We ran PET-OMat-S (machine-learned potential) on TaMoCo6 in P4/mmm and found that its mean atomic volume is 11.8 A^3/atom.

We ran non-SCC DFTB (tight binding) on β-quartz SiO₂ and found that its total-energy difference E − E_Cm is 2.65 meV atom⁻¹.

When rhombohedral ordered Sc₀.₇₅Ga₀.₂₅N in R3̄m ((0001) in-plane biaxial strain of -2.4%) is calculated with PBEsol, the mean atomic volume is 10.4 A^3/atom.

We ran PBE on orthorhombic ordered TiGa₀.₅Al₀.₅ in Pmmm ((001) in-plane biaxial strain of -1%) and found that its calculated band gap Eg is 0.00 eV.

We ran PET-OMAD-S (machine-learned potential) on orthorhombic CuGaZn in Pmmm and found that its bulk elastic modulus is 89 GPa.

We ran PET-OMat-S (machine-learned potential) on orthorhombic Al₃PAs₂ in Cmc2₁ (+3% [010] uniaxial strain) and found that its strain energy per atom is 6.838 meV atom⁻¹ and its uniaxial stress σ (positive in tension) is 3.249 GPa.

When monoclinic HfSi₃O₈ in P2 ((001) in-plane biaxial strain of +0.75%) is calculated with PET-OMat-S (machine-learned potential), the strain energy per atom is 1.513 meV atom⁻¹ and the average in-plane stress (σxx + σyy)/2 (tensile > 0) is 3.622 GPa.

We ran MACE-MPA-0 (machine-learned potential) on Cr2MoO9 in P4/mmm and found that its min. optical phonon freq. at Γ (imag. as negative) is -382.7 1/cm.

We ran PBEsol on monoclinic Ag₂InAlSe₄ in C2 and found that its lattice parameter a is 8.467 Å, its lattice constant b is 11.45 Å, its cell length c is 5.987 Å, its density ρ is 5.448 g/cm^3 and its ⟨dNN⟩ is 2.483 Å.

When monoclinic Hf₂ZrNiSi₄ in Pm (+2% [010] uniaxial strain, lateral dimensions fixed) is calculated with r²SCAN, the D(E) averaged from about 0.2 eV below to about 0.2 eV above EF is 0.464 states/eV per atom, the strain energy per atom is 4.968 meV atom⁻¹ and the uniaxial stress σ (positive in tension) is 4.927 GPa.

When hexagonal CoCu in P6̄m2 is calculated with r²SCAN, the net spin moment is 0.91 μB per atom.

When TiSn3S8 in R-3m (+1% uniaxial strain along [11-20]) is calculated with HSE06, the calculated lowest direct bandgap is 1.311 eV.

We ran rev-vdW-DF2 on monoclinic PtPdSe₄ in P2₁/c (at a pressure of 0.5 GPa) (remark: doubtful: the gap is so narrow that the bands may be crossed or inverted) and found that its calculated lowest direct bandgap is 0.331 eV.

When BaAl2SnO6 in R32 is calculated with PBEsol, the electron band mass is 0.19 m_e.

We ran PBEsol on orthorhombic LaVGe₄ in F222 and found that its calculated band gap Eg is 0.00 eV.

When hexagonal ordered NbS₁.₅Se₀.₅ in P6̄m2 (P6̄m2-ordered, unlike-pair fraction 15%) is calculated with PBE+D3(BJ), the formation enthalpy is -1.08 eV/atom.

We ran PBE+D3(BJ) on ZrTe2 in P-3m1 (+0.75% biaxial strain in the (0001) plane) (remark: without LO-TO splitting) and found that its ω_max(Γ) is 223 1/cm.

We ran PBE on a freestanding sheet of AlAs and found that its ⟨dNN⟩ is 2.363 Å, its thickness d from the bottommost to the topmost atom is 0.000 Å, its lattice parameter a is 4.093 Å and its average of the 3 shortest interatomic distances from the As site is 2.363 Å.

We ran GLLB-SC on ScGaN2 in P3m1 (+1% biaxial strain in the (11-20) plane) and found that its electron band mass is 0.23 m_e.

When monoclinic Y₂SiGeO₇ in Cm (-3% [010] uniaxial strain, lateral dimensions fixed) is calculated with GLLB-SC (remark: doubtful), the hole effective mass mh* harmonically averaged over directions is 2.961 m_e.

We ran r²SCAN on triclinic LiGaMo₂O₈ in P1̄ ((010) in-plane biaxial strain of -1.2%) and found that its εs is 9.8.

We ran SevenNet-l3i5 (machine-learned potential) on orthorhombic TaHf₂WO₈ in Cmm2 and found that its mean atomic volume is 12.6 A^3/atom.

When trigonal CrMoN₂ in P3m1 (at the lattice parameters of WMoN₂) is calculated with PBEsol, the D(E) averaged from about 0.2 eV below to about 0.2 eV above EF is 0.416 states/eV per atom and the spin polarisation near the Fermi level is 13.53 %.

When monoclinic YSc₄N₅ in C2/m ((001) in-plane biaxial strain of +2%) is calculated with PET-OMat-S (machine-learned potential), the strain energy per atom is 11.49 meV atom⁻¹ and the average in-plane stress (σxx + σyy)/2 (tensile > 0) is 7.284 GPa.